TM gives SnNi$_6$Hf (space group P4/mmm, No. 123) a calculated energy gap of 0.0 eV.
PBEsol predicts that NiCo$_2$Si$_3$P$_6$ (space group C2, No. 5) (biaxial ε$_∥$ = -2.4%, (010) plane) has a calculated energy gap of 0.0 eV.
HSE12s predicts that GaSc$_3$N$_4$ (space group Cmmm, No. 65) (in the Sc$_3$InN$_4$ lattice) has a calculated energy gap of 1.9 eV.
HSE06 predicts that HfNbC (space group P3m1, No. 156) (in the NbWC lattice) has a calculated energy gap of 0.0 eV.
HISS+SOC gives AlZnSr$_2$ (space group R3m, No. 160) a calculated energy gap of 0.0 eV.
N12-SX gives ZnMg$_2$O$_3$ (space group P3m1, No. 156) (pressurized to 6 GPa) a calculated energy gap of 4.0 eV.
PBEsol predicts that CuMoTiHf (space group Imm2, No. 44) has a calculated energy gap of 0.0 eV.
HSE06 predicts that CuZnTiHf (space group P4mm, No. 99) (in the HfTiAuCu lattice) has a calculated energy gap of 0.0 eV.
LDA gives In4AlN2As3 (space group R3m) a calculated energy gap of 0.0 eV.
HISS+SOC predicts that Al$_2$Ni$_3$AgHf$_2$ (space group P-4m2, No. 115) has a calculated energy gap of 0.0 eV.
PBEsol predicts that Al$_2$InP$_3$ (space group Pmn2$_1$, No. 31) (in the InAl$_2$As$_3$ lattice) has a calculated energy gap of 1.2 eV.
LDA predicts that AlYF$_6$ (space group Fm-3m, No. 225) (biaxial ε$_∥$ = -3%, (001) plane) has a calculated energy gap of 7.4 eV.
SG4 gives Al3BN2As2 (space group Cm) a calculated energy gap of 0.0 eV.
optB86b-vdW predicts that SnMgCd (space group P4/nmm, No. 129) has a calculated energy gap of 0.0 eV.
HSE06 predicts that BiLaCs$_2$S$_4$ (space group P2/m, No. 10) has a calculated energy gap of 2.6 eV.
HSEsol gives InAl2N3 (space group Imm2) (+1% biaxial strain in the (010) plane) a calculated energy gap of 2.8 eV.